Calculated properties

compound & case & theory & result \\
\hline
isolated system of one neutral rhodium atom and one neutral cesium atom & lowest-energy spin-unrestricted solution found & scalar-relativistic r²SCAN & number of unpaired electrons (n$_α$ − n$_β$) at r = 1.6 Å 0.00; number of unpaired electrons (n$_α$ − n$_β$) at r = 1.8 Å 0.00; number of unpaired electrons (n$_α$ − n$_β$) at r = 2 Å 0.00; number of unpaired electrons (n$_α$ − n$_β$) at r = 2.2 Å 0.00 \\
the third intermediate in the aqueous cleavage of the Si-N bond of SiF3-NH2 (a cluster model of silicon nitride) by water & 3 further explicit waters, in pure water, associative path; at this point: adduct & B3LYP-D4/C-PCM & Si–N distance to the leaving group 1.946 Å; Si–O bond distance (new bond) 1.638 Å; angle subtended at the central atom by the added group and the leaving group 88 ° \\